Q: What does optB88-vdW//rev-vdW-DF2 give for the reaction Ni(Me-amd)* + O* → Ni(CH3NC(CH3)NCH2)* + OH* on Ni(111) (Me-amd: N,N'-dimethylacetamidinate) (remark: the same calculation in rev-vdW-DF2 missed its lab check)?
A: The reaction barrier referenced to the separately adsorbed reactants is 1.26 eV.